Calculated properties

According to PET-MAD-S 1.6 (machine-learned potential), ordered Cd0.5Hg0.5Se (Cm, #8) has a volume of 29.3 Å³ per atom.